IrSi (iridium monosilicide) in Pnma, interstitial Ni atom (Niᵢ) by optB86b-vdW on r2SCAN geometries (remark: not checked against measurements) → solution energy of Ni relative to bulk Ni 0.66 eV
4H-silicon carbide in P6₃mc, interstitial Zn atom (Znᵢ), 4H crystal, uncharged defect by DFT-r2SCAN → d_NN(Zn–C) 1.86 Å, spring constant for stretching between zinc and the closest carbon atom 16.6 eV/Å², interatomic distance r_Zn–C (2nd nearest C) 2.07 Å, Zn–C stretching force constant for the 2nd nearest C atom 5.7 eV/Å², d_NN(Zn–Si) 2.10 Å, spring constant for stretching between zinc and the closest silicon atom 16.3 eV/Å²
fluorinated monoclinic ZrO2(001), with 7.5 bridging F per nm², recoil ejection of O from the surface, kick along the outward normal to the O atom, which has 3 O-Zr bonds to the surface and lies 1.75 Å below the highest atom, 1.07 nm² cell at 0 K by DFT-r2SCAN → ⟨d(O-Zr)⟩ to the surface before the kick 2.12 Å, pre-recoil Bader charge Q_B of the O that receives the kick -1.32 e, avg. Bader charge (bonded Zr neighbors, pre-kick) 2.67 e
Mo atom occupying the N lattice site of a freestanding h-BN single layer by r2SCAN+rVV10 → most stable charge state for E_F at midgap 0.00 e
the reaction CH2CO* → CH2C* + O* on Ir(100) by harmonic transition-state theory on rev-vdW-DF2 (remark: this method missed its lab check on barriers) → log10 k_fwd (s⁻¹) at 200 °C 4.8, log10 k_fwd (s⁻¹) at 300 °C 6.3, log10 k_fwd (s⁻¹) at 400 °C 7.3, log10 of the backward rate constant in site⁻¹ s⁻¹ at 300 °C and unit coverages 6.8, log10 of the reactive sticking probability at 300 °C 0.0
Ni₃Si (trinickel silicide) in Pm3̄m, interstitial Mn atom (Mnᵢ) by RPBE on r2SCAN geometries (remark: not checked against measurements; it pushes an atom of Ni off its site) → solution energy of Mn relative to bulk Mn 3.28 eV
the gas-phase dissociative electron attachment e⁻ + AsCl2(NiPr2) → AsCl(NiPr2)⁻ + Cl by ωB97M-V//ωB97X-D3(BJ) (remark: not checked against measurements) → thermodynamic threshold (T = 0 K) 1.84 eV
zincblende gallium arsenide in F4̄3m, Si-vacancy pair (SiAs–VGa), total magnetic moment 0 μB for q = -2 and 1 μB for q = -3 by r2SCAN + one-dimensional multiphonon theory with HSE06 coupling (remark: the pair isn't bound at some charges; other routes probably dominate; such values missed their lab check badly, and real capture can be far faster) → direct nonradiative multiphonon electron capture cross section at T = 300 K, initial charge state -2 2.7e-20 cm²
α-cristobalite SiO₂(101) with a single-silanol density of 4.9 nm⁻², band of the bend of OH bonded to Ga and Si (one mode per cell) at the reacting site before the step Ga-O-H* + HfCl4 → Ga-O-HfCl3* + HCl (earlier: GaMe3 binds at O-H and loses Me as CH4, then H2O replaces the grafted group's Me with OH, releasing CH4 (twice)), cell covering 1.6 square nanometres by DFT-PBEsol (remark: not checked against measurements; another conformer than in r2SCAN+rVV10; rough, from few k-points) → total in-plane IR intensity per cell (both components added) 110 km/mol
B4 zinc oxide, Ag-vacancy pair (AgZn–VO), charge 0, spin 1/2, about Cs symmetry, nucleus: Zn with 3 O at 1.94 to 1.95 Å, 2.77 Å from the atom with the most spin, mean of 2 alike by DD-PBE0 on HSE06 geometries (remark: this charge is never the stable one; the isotropic part lacks core polarization) → a_iso(⁶⁷Zn) 70.3 MHz, Zn-67 anisotropic HFCC A_dip (A∥ = A_iso + 2A_dip) 6.48 MHz
amorphous indium gallium zinc oxide with an atomic ratio of In:Ga:Zn = 4:1:1, O atom (bonded to 2 In and 1 Ga at 1.85 to 2.13 Å), quenched sample no. 7, free of defects by DFT-r2SCAN (remark: such values missed their lab check; a learned potential made the glass) → ¹⁷O C_Q 5.10 MHz, EFG asymmetry parameter η 0.29
amorphous In-Zn-O with In:Zn = 1:2, Zn atom (bonded to 4 O; 3.97 Å from the defect) at an O vacancy (charge 0; the missing O was bonded to 2 In and 2 Zn; nearest metals Zn at 1.5 Å, Zn at 1.6 Å, In at 2.3 Å, In at 2.6 Å and Zn at 2.9 Å) by HSE06 on r2SCAN geometries (remark: such values missed their lab check; a learned potential made the glass) → ⁶⁷Zn NQCC (C_Q) 23.7 MHz